Computed values

Formula; Space group; Case; Theory; Remark; Result
low quartz (SiO2); -; Sn_Si–Na_i, charge 0, spin 1/2, about C1 symmetry, nucleus: O with 1 Si at 1.59 Å and 1 Sn at 1.99 Å, 1.99 Å from the atom with the most spin; PBEsol on HSE06 geometries; -; "¹⁷O isotropic hyperfine coupling constant -89.9 MHz; A_dip(¹⁷O) (A∥ = A_iso + 2A_dip) -27.4 MHz; oxygen-17 quadrupole coupling constant (QCC) 3.90 MHz; net unpaired spin inside the atomic Voronoi polyhedron 0.172 electrons"
Si(OH)3-H with its Si-H bond oxidized by H2O2 and F⁻ in aqueous solution; -; stepwise oxidation by 1 molar preassociated etchant with 3 added explicit waters; ωB97M-V/C-PCM//B3LYP-D4; "this method missed its lab check; probably too high, as this functional overestimates saddles with a long O-O bond"; ΔG(TS2) vs. separated reactants (O–H formation, Si–H and O–O scission, H transfer, 25 °C) 93.0 kJ/mol
NaCl-type ZnO with 8.33% Li and 8.33% B substitution on the cation sublattice; -; cell and ions relaxed to zero stress, single Zn40Li4B4O48 SQS cell; r2SCAN+rVV10; this method missed its lab check; energy relative to the wurtzite-type (B4) structure 137.4 meV per formula unit
hydrogen ingress at the (100) face of molybdenum; -; 1.3 H nm⁻², initial state: lowest-energy site ≤ 2.15 Å deep, final state: lowest-energy site 2.15–4.3 Å deep; RPBE on rescaled rev-vdW-DF2 geometries; the same calculation in rev-vdW-DF2 missed its lab check; overall activation energy (no ZPE) 0.35 eV
La/V co-doped orthorhombic Pbcn HfO2 with 6.25% La and 6.25% V on the cation sites; -; cell and ions relaxed to zero stress, single Hf28La2V2O64 SQS cell; r2SCAN+rVV10; -; "effective coordination of O atoms 2.7; average bond distance of O to its bonded neighbors 2.054 Å"
rutile SnO2 (110) surface after fluorination (4.7 × 10¹⁴ terminal and 4.7 × 10¹⁴ bridging F atoms/cm²); -; "surface F atom (bonded to Mo of the adsorbate; 0.9 Å above the adsorbate-free surface's top heavy atom) beside reacted MoO2Cl2 (turned into Cl2FMoO2 (with F from the slab, on F and Sn)), θ = 0.78 nm⁻²"; PBEsol ΔSCF on r2SCAN+rVV10 geometries; "its lab check passed, but had no case like this; other products may be lower"; F 1s core-level binding energy (CLBE, from the surface's pre-adsorption vacuum level, aligned to one measured peak) 690.71 eV
Ga1 N1; -; S_N–Sn_Ga, M_tot = 0 μ_B at q = +2, M_tot = 1 μ_B at q = +1, metastable state at q = +2; DD-r2SCAN; the pair isn't bound at some charges; "ΔQ (+2/+1) 3.26 amu^½ Å; maximum ionic displacement between the +2 and +1 charge states 0.25 Å"
silicon (110) passivated with hydrogen except at the sites involved; -; "reaction GeCl3* + H* → GeCl2* + HCl(g) (elimination from an adsorbed fragment; the group's Cl leaves with the other site's H) at two bonded surface atoms (Si-GeCl3 and Si-H), A_cell = 1.25 nm²"; r2SCAN+rVV10; the saddle may be that of another motion; "saddle-point distance R(Cl···H) of the bond formed in the reaction 1.35 Å; TS bond length of the scissile Ge-Cl bond 3.88 Å; TS bond length of the scissile Si-H bond 2.19 Å"
As1 Ga1; -; N_i center, charge +1, Cs symmetry, local vibrational mode: the 3rd highest of 3; HSE06 at r2SCAN's lattice; "the structure may be metastable in r2SCAN; may lie within the host's longitudinal optical band"; harmonic vibrational frequency (64-site supercell, single k-point) 302 cm⁻¹
SiO2 on (001)-oriented Si with 1.5% compressive biaxial strain applied; -; "Si atom (bonded to 3 Si at 2.35 to 2.51 Å; 2.0 Å from the defect's centre; 6.2 Å into the Si from the interface) at a Si vacancy (charge 0; 7.7 Å into the Si from the interface) in a stack"; DFT-HSE06; one small model of the interface; ground-state Si partial charge from intrinsic atomic orbitals 0.00 e
Br-covered Pd(111) at a coverage of 11.4 Br atoms/nm², starting from the clean surface; -; 0.79 nm² slab cell; r2SCAN+rVV10; "a rebuilt layer, which a real surface needn't reach; from a provisional projection; its electronic state is in doubt; r2SCAN+rVV10's magnetism here may be an artefact"; "mean Pd–Pd back-bond ICOHP before modification (intact bonds, lifted surface Pd bonded to 4 added Br) -0.96 eV; average back-bond ICOHP after modification (intact bonds to Pd only, lifted surface Pd coordinated to 4 added Br) -0.21 eV"
V_O defect in the vicinity of the interface between Al2O3 and the Ga-terminated (001) surface of GaAs; -; 1.3 Å into the amorphous Al2O3 from interface 2, the lower cation-terminated (001) face of GaAs against Al2O3, at a site bonded to 2 Al + 1 Ga; DFT-HSE06; "one site in one model; not converged with the cell's size; a lower structure may be missing; this method missed its lab check"; effective correlation energy U (negative for negative-U behavior), charge state +1 0.06 eV
tetragonal (P42/nmc) Hf0.5Zr0.5O2 co-doped with 3.12 at.% Ca and 6.25 at.% Ta (cation basis); -; cell and ions relaxed to zero stress, single Zr15Hf14Ta2CaO64 SQS cell; r2SCAN+rVV10; the tetragonal cell is distorted, and is tetragonal only on average; "Bader charge of Ta (average) 3.02 e; Bader charge of Hf (average) 2.74 e; Bader charge of Zr (average) 2.70 e; Bader charge of Ca (average) 1.59 e; Bader charge of O (average) -1.35 e"
lone lead adatom on suspended monolayer 1H-MoSe2 with a molybdenum monovacancy; -; at the site of strongest binding; r2SCAN+rVV10; -; "absolute out-of-plane displacement from the sheet mid-plane 0.00 Å; QB(Pb) 0.93 e; Hirshfeld moment on Pb 0.01 μ_B; net spin moment 2 μ_B; shortest Pb-Se distance 2.77 Å"
the gas-phase ligand exchange WOF4 + GeH4 → WH(O)F3 + GeH3F; -; -; PW6B95-D3(BJ)//ωB97X-D3(BJ); not checked against measurements; enthalpy change of the reaction at 298 K 78.3 kJ/mol
TiN(111) capped by a complete O layer occupying the sites the next N layer would take, one O in three bearing H; -; "band of the Mo-Cl stretch of Cl bonded to Mo (mixed with the motion of the slab's own bonds; one mode per cell) at the reacting site after the step O-H* + MoO2Cl2 → O-MoO2Cl* + HCl, 0.9 nm² per periodic cell"; r2SCAN+rVV10; "not checked against measurements; an idealized termination; the product may have lower forms"; IR intensity per cell from the dynamic dipole normal to the surface 22 km/mol
Ga vacancy with added H near the interface of Al2O3 on GaN(0001); -; Al2O3/GaN interface 1, gallium-polar (0001) orientation of the GaN, 3.4 Å into the GaN; DFT-HSE06; "one site in one model; the defect moves or rebonds away from this site; includes a wider rearrangement of the stack; not checked against measurements"; "H binding energy (positive if bound) relative to interstitial H 5.1 Å into GaN, Fermi level at the GaN VBM 1.46 eV; binding energy (positive if bound) relative to interstitial H 5.1 Å into the GaN, Fermi level at mid-gap of GaN 2.52 eV"
the reaction Al(CH3)2Cl* → Al(CH3)2* + Cl* on Al/Sc-terminated Al3Sc(111) precovered with 7.7 Br per nm²; -; 1.16 nm² cell; optB88-vdW//rev-vdW-DF2; "the same calculation in rev-vdW-DF2 missed its lab check on clean surfaces' barriers; the saddle has no imaginary mode on a rigid slab; the saddle is mainly another motion than the bond's breaking"; energy barrier for the surface reaction from the adsorbed initial state 1.03 eV
InAl3As4; P-43m; Ge on As's site, an ordered alloy; DD-RSH-CAM; this method missed its lab check; minimum stable charge q_min -1 e
polar orthorhombic (Pca21) ZrO2 with La on 3.12% of the cation sites and V on 3.12% of the cation sites; -; stress-free, one quasi-random Zr30LaVO64 cell, uniform polarization reversal with the polar and spacer layers swapping roles; DFT-PBEsol; not checked against measurements; "energy barrier for polarization reversal 22.8 meV per formula unit; energy of the switched state relative to the initial state, with the dopant sites unchanged -1.5 meV per formula unit; half the switched polarization along c 48.4 μC cm⁻²"
reaction Ru(C6H6)(chd)* → Ru(cyclo[CH2CHCHCHCHCH])(C6H6)* + H* on Al-terminated RuAl(100) precovered with 22.3 Ru per nm²; -; 1.61 nm² cell, chd: 1,3-cyclohexadiene; optB88-vdW//rev-vdW-DF2; "the same calculation in rev-vdW-DF2 missed its lab check on clean surfaces' barriers; the barrier may be far too high, as the path may not begin at the reactant's lowest pose; the saddle has no imaginary mode on a rigid slab; the program warned about an electronic state; the search may have missed a lower arrangement of the layer; DFT didn't follow the whole path; it binds differently on the clean surface"; ΔEa,app (covered − clean), with gas-phase reference states -5.25 eV
rearranged form of amorphous Si3N4 with NH2 and NH, then modified (added HCl: 0.9 per nm²); -; recoil ejection of SiCl from the surface, kick along the outward normal to the group SiCl as a whole, which has 3 Si-N bonds to the surface and whose Si lies 2.31 Å below the highest atom, 1.16 nm² cell at 0 K, one trajectory after a recoil of 31.97 eV, the departing fragment being the kicked atoms with any ligands that hung on them, less any that have broken away; r2SCAN molecular dynamics; a learned potential made the glass; "highest inward force on the departing fragment 9.85 eV/Å; upward displacement of the departing fragment at the peak retarding force 0.96 Å"
regular Si-O bond near the interface of amorphous-SiO2-supported orthorhombic HfO2(100); -; 0.6 Å into the amorphous SiO2 from interface 1, total charge 0, reaction: Si-O + H2 → Si-H + H-O; RPBE + transition-state theory with a kT/h prefactor; "one path at one site in one model; may include a change elsewhere in the stack; not checked against measurements"; "log10(k_forward [s⁻¹]), ZPE included, at 125 °C -24.2; log10(k_forward [s⁻¹]), ZPE included, at 400 °C -8.8; log10 of the ZPE-corrected reverse rate constant in s⁻¹ at 125 °C 6.7; log10 of the ZPE-corrected reverse rate constant in s⁻¹ at 400 °C 9.5"
aqueous oxidation of the Ge-Ge bond of Ge(OGeH3)(GeH3)2-GeH3 (a cluster model of germanium under its native oxide) by H2O2; -; etchant conc. 1 M, single-step oxidation, 3 added explicit H₂O; ωB97M-V/SMD//B3LYP-D4; this method missed its lab check; "Gibbs energy change ΔG for forming the prereaction complex from the separated reactants at 25 °C 17.9 kJ/mol; transition-state Gibbs free energy relative to separated reactants, formation of 2 Ge-O bonds with Ge-Ge and O-O cleavage at 25 °C 148.4 kJ/mol; free energy of the product complex with respect to the isolated reactants at 25 °C -352.0 kJ/mol"